Computed values

compound, system, method, remark, "trap energy above the monoclinic HfO2 valence band, +2/0 transition [eV]"
O vacancy near the interface of monoclinic HfO2(001) on amorphous SiO2, "z = 1.9 Å into a-SiO2 (z = 0 at interface 2), bonding neighbors: 2 Si", DFT (r2SCAN), one site in one model; a nearby site is lower; a lower state of another sort isn't counted; the same calculation in HSE06 missed its lab check, 1.71